Calculated properties

PET-MAD-S 1.6 (machine-learned potential) gives WMo$_6$(110) (space group C2/m, #12) (8.7 Å slab) a surface energy per unit area of 3.21 J/m2.